Calculated properties

With OFR2, we obtain for NiAgBi4 [P4/mmm] a volume of 26 Å³ per atom. Calculations on CrAg5 [Cmmm] with r2SCAN meta-GGA (remark: without LO-TO splitting) yield a highest zone-center phonon of 185 cm⁻¹. With HSE06 hybrid DFT, we obtain for Ba3SrO8 [Imm2] a volume of 20 Å³ per atom. Calculations on RbTlGe2Cl6 [R3] with DFT (PBEsol) yield an elastic Debye temperature of 115.0 K. With SG4, we obtain for CuAl3 [P-3m1] a volume of 15 Å³ per atom. With DFT (PBEsol), we obtain for Pt3Ag2 [P-3m1] a volume of 16 Å³ per atom. With r2SCAN meta-GGA, we obtain for MgPb2SnSe4 [P2/m] a mean distance from Se to its 6 nearest neighbours of 2.994 Å. Calculations on Ge2SiC [P3m1] with PBEsol+D3 yield a density of states within about 0.4 eV of the Fermi level of 0.153 states/eV per atom. With DFT-LDA, we obtain for SrCaRh4Sn4 [Cmmm] (uniaxial strain ε = +3% along [001]) a density of states within about 0.2 eV of the Fermi level of 0.522 states/eV per atom. With DFT-LDA, we obtain for TaWRu4Rh2 [P4/mmm] a density of states within about 0.2 eV of the Fermi level of 0.827 states/eV per atom. Calculations on AuBiF4 [I41/amd] with r2SCAN+D4 yield a calculated smallest direct gap of 2.160 eV. With DFT (PBEsol), we obtain for Rb2AgF5 [P4/mmm] a lowest optical phonon at the zone centre (negative if imaginary) of 44.22 cm⁻¹. With HSE06 hybrid DFT, we obtain for SrSnF6 [R-3m] a formation energy of -3.2 eV per atom. With r2SCAN meta-GGA, we obtain for MgNi2P2 [I4/mmm] a phonon-limited resistivity at 300 K of 16 μΩ cm. With DFT-LDA, we obtain for TaRhZn2 [P4mm] a density of states within about 0.2 eV of the Fermi level of 0.375 states/eV per atom and a mean Fermi velocity of 3.051 10⁵ m/s. With PET-OMAD-S (machine-learned potential), we obtain for La2ZrScGe2 [Immm] (pressurized to 2 GPa) (remark: without LO-TO splitting) a highest zone-center phonon of 237 cm⁻¹. With BEEF-vdW, we obtain for Ti3Sb [Pm-3m] a formation energy of -0.3 eV per atom. Calculations on Al2O3 (alumina) [R3m] with MACE-MPA-0 (machine-learned potential) yield a formation energy of -3.1 eV per atom. When Al2O3 (phase not stated) is measured, the formation enthalpy is -399 kcal/mol. With PET-OMat-S (machine-learned potential), we obtain for TaRhAgCu [F-43m] (remark: without LO-TO splitting) a highest zone-center phonon of 178 cm⁻¹. With r2SCAN meta-GGA, we obtain for half-Heusler NbIrGe [F-43m] (uniaxial strain ε = +3% along [111]) a calculated smallest direct gap of 1.356 eV. Calculations on CaPdP2O6 [R3] with r2SCAN meta-GGA yield an electron effective mass of 0.68 electron masses. Calculations on Ba3OS2 [P-3m1] with SevenNet-0 (machine-learned potential) yield a bulk modulus of 50 GPa. With HSE06 hybrid DFT, we obtain for HfMoC [Fmmm] (remark: without LO-TO splitting) a highest zone-center phonon of 562 cm⁻¹. Calculations on Eu4PtPd [C2/m] with PET-OMat-S (machine-learned potential) yield a volume of 35 Å³ per atom.